DFT results

crystal, system, method, remark, barrier height from the adsorbed reactant to the transition state [eV], "transition-state destabilisation relative to the clean surface, both energies referenced to the gas (positive = less stable) [eV]"
reaction Rh(C2H4)2(Cp)* → Rh(cyclo[CCHCHCHCH])(C2H4)2* + H* on Rh(111) precovered with 12.7 H per nm², 1.57 nm² cell, optB88-vdW//rev-vdW-DF2, the same calculation in rev-vdW-DF2 missed its lab check on clean surfaces' barriers, 0.39, 0.07